Calculations on the etch step (*O)SiF3 + H(g) → *O• + SiHF3(g) (H• breaking the last Si-O back bond, from the Si side; once the site has reacted with 2 HF) on amorphous SiO$_2$ with 4.1 F/nm² (site with one Si atom initially bonded to three F (1.56, 1.57, 1.57 Å) and one O (1.60 Å), 1.45 nm² surface cell) with ωB97M-V//r²SCAN+rVV10 (remark: not checked against measurements; one patch of a glass that a learned potential made; one site of one small amorphous model; other bonds change too; the surface is metastable, as it has a lower form) yield a reaction energy (from the separated reactants to the separated products) of 2.27 eV, a reaction energy (from the separated reactants to the adsorbed products, before desorption) of 1.77 eV and a desorption energy of the gaseous product of 0.50 eV.
With RPBE//r²SCAN+rVV10, we obtain for the reaction PH2* + H* → PH* + H2(g) (elimination from an adsorbed fragment; the group's H leaves with the other site's H) at a threefold atom at the trench's edge and the dimer atom that it bears (Ga-PH2 and As-H) on otherwise clean GaAs(001)-β2(2×4) surface (in-plane supercell area 2.55 nm²) (remark: not checked against measurements; the path's product lies well above the lowest) a reaction energy (to the separated products) of 1.23 eV, a reaction energy (to the adsorbed products, before desorption) of 1.25 eV and a desorption energy of the gaseous product of -0.03 eV.